DFT results

HSE06-D3(BJ)//r2SCAN+rVV10 with a CCSD(T) cluster correction run on NH2/NH-terminated β-Si3N4(0001) (6.0 NH2/nm², 6.0 NH/nm²), etch step (*N)2(*NH)Ti(NH2) + HF(g) + H2O(g) → (*N)2(*NH)TiF + H2O(g) + NH3(g) (HF replacing NH2, with H2O as the proton's relay; Ti in place of the reacting Si atom), computational cell spanning 1.50 nm² in the surface plane (remark: not checked against measurements) finished: co-adsorption energy of both molecules before reaction (negative if bound) = -1.15 eV, reaction energy (from the separated reactants to the separated products) = -1.20 eV, reaction energy (from the separated reactants to the adsorbed products, before desorption) = -1.94 eV, desorption energy of both gaseous products = 0.75 eV
LAK on r2SCAN geometries run on reduced-density amorphous InGaZnO4 (ρ = 5.53 g cm⁻³), O atom (bonded to 1 In, 1 Ga and 1 Zn; 2.73 Å from the defect) at an O vacancy (charge 0; the missing O was bonded to 1 Ga and 2 Zn; nearest metals Zn at 1.7 Å, Ga at 1.9 Å, Zn at 2.5 Å, Zn at 3.3 Å and Ga at 3.8 Å) (remark: such values missed their lab check; a learned potential made the glass; it may ionize in a larger cell) finished: quadrupole coupling C_Q of ¹⁷O = 5.01 MHz
r2SCAN run on amorphous Ga2O3, O atom (bonded to 3 Ga; 3.43 Å from the defect) at interstitial H (charge -1; as a hydroxyl; nearest metals Ga at 2.4 Å, Ga at 2.4 Å, Ga at 2.8 Å, Ga at 3.2 Å and Ga at 3.4 Å) (remark: not checked against measurements; a learned potential made the glass; metals trap two of the electrons, and in HSE06 such forms are almost never as stable as charge +1; includes a lasting rearrangement of the glass; without the cell's charged background, about 0.2 eV higher per unit of positive charge; with the core hole its sign may differ) finished: initial-state O 1s binding-energy shift (relative to its element's mean in the defect-free film) = 0.09 eV, initial-state O 1s binding-energy shift (relative to the same atom without the defect) = -0.33 eV
r2SCAN + T-matrix and Boltzmann transport run on 4H-CSi, vanadium-for-carbon substitution, 4H polytype, quasi-cubic C site, neutral charge state with 3 unpaired electrons, V relaxed off-site into an interstitial–vacancy-like pair, defect concentration 1 × 10²⁰ cm⁻³ (remark: this method missed its lab check; leaves out scattering by the defect's spin or reorientation) finished: mean phonon-defect scattering rate (2 THz) = 0.49 ns⁻¹, mean phonon-defect scattering rate (3 THz) = 3.1 ns⁻¹, mean phonon-defect scattering rate (4 THz) = 15 ns⁻¹, mean phonon-defect scattering rate (6 THz) = 210 ns⁻¹, mean phonon-defect scattering rate (8 THz) = 240 ns⁻¹, mean phonon-defect scattering rate (12 THz) = 180 ns⁻¹
PBEsol ΔSCF on r2SCAN+rVV10 geometries run on amorphous SiO2 surface at a coverage of 4.1 Si-CH3 groups per nm², Cl atom (bonded to Si of the surface) of reacted HfCl4 (split into Cl3Hf (on O) and Cl (on Si)), adsorbate coverage of 0.69 per nm² (remark: its lab check passed, but had no case like this; one small patch, and a learned potential made the glass; other products may be lower) finished: core-level Cl 2p3/2 binding energy (from the vacuum level of the adsorbate-free surface, calibrated to one measured line) = 204.65 eV
r2SCAN ΔSCF on r2SCAN+rVV10 geometries run on clean amorphous Al2O3 surface, Ti atom (in Cl3Ti; bonded to 3 Cl, and to 2 O of the surface) of reacted TiCl4 (split into Cl3Ti (on Al and O) and Cl (on Al)), adsorbate coverage of 0.90 per nm² (remark: its lab check passed, but had no case like this; one small patch, and a learned potential made the glass; its calibration, in a metal, may not carry over; other products may be lower; less sure, as electrons probably drifted into a level that the hole pulls down; less sure for a transition metal in a compound) finished: core-level Ti 2p3/2 binding energy (from the vacuum level of the adsorbate-free surface, calibrated to one measured line) = 464.20 eV
r2SCAN run on monoclinic HfO2 (space group #14), point defect P_O, Wyckoff position 4e, coordinated by 3 Hf and 1 O at an average distance of 2.19 Å finished: Bader charge of the P atom (defect charge +5) = 2.35 e, Bader charge of the P atom (defect charge +3) = 0.95 e, Bader charge of the P atom (defect charge +1) = -0.31 e, Bader charge of the P atom (defect charge -1) = -1.42 e
PBEsol run on Ru (space group #194), [0001] step on the (10-10) surface, single-height step modelled by the stepped (2-1-10) surface without reconstruction, terraces 4.0 Å across ending in two closely spaced planes, edge termination ranked second in stability by PBEsol, whose most undercoordinated atom is 5-coordinate Ru finished: lowering of the step energy by relaxation (per period) = 352 meV, number of missing neighbours per period (within 3.15 Å, beyond the terraces') = 5, step period = 4.24 Å, step height = 2.33 Å
rev-vdW-DF2 run on Mo(CH2CHCH2)(CO)2 adsorbed on Mo(110) (remark: this method missed its lab check) finished: formation energy (against Mo(s), CH4(g), H2O(g) and H2(g)) = 3.26 eV
r2SCAN+rVV10 run on monoclinic (P21/c) HfO2 with V on 6.25% of cation sites and N on 3.12% of anion sites, zero external stress, random alloy modelled by one Hf30V2O62N2 SQS finished: effective coordination number of N = 1.0, mean bond length of N = 1.618 Å
r2SCAN run on diamond cubic Si, point defect Sb_Si, in the q = +1 charge state finished: distance from Sb to Si (the 4 nearest Si) = 2.56 Å, stretching force constant between Sb and Si (the 4 nearest Si) = 7.2 eV/Å²